Cs2GeSeTe [P21/m, no. 11], (010)-oriented surface, 4.4 Å film | DFT-PBEsol | E_vac − E_VBM 2.96 eV
Ga5PAs3Sb [Cm, no. 8], (010)-oriented surface, 8.1 Å film | DFT (r2SCAN) | E_vac − E_VBM 5.16 eV